## gas-phase oxidative addition Rh(acac)(cod) + CH3CH2I -> Rh(C2H5)(acac)(cod)I (acac = acetylacetonate, cod = 1,5-cyclooctadiene), acac: acetylacetonate, cod: 1,5-cyclooctadiene
ωB97X-D3(BJ) results
ΔS‡ (298 K, 1 bar, singlet path, vs. separated reactants): -181.6 J/(mol K)
ZPVE term in the enthalpy barrier for the singlet channel with respect to infinitely separated reactants: -1.0 kJ/mol

## the gas-phase protolysis Co(CH2CHCH2)(CO)3 + CH3CH(CH3)OH → Co(CH3CH(CH3)O)(CO)3 + CH3CHCH2
ωB97X-D3(BJ) results
ΔS‡ (298 K, 1 bar, singlet path, vs. separated reactants): -185.2 J/(mol K)
ZPVE term in the enthalpy barrier for the singlet channel with respect to infinitely separated reactants: -10.7 kJ/mol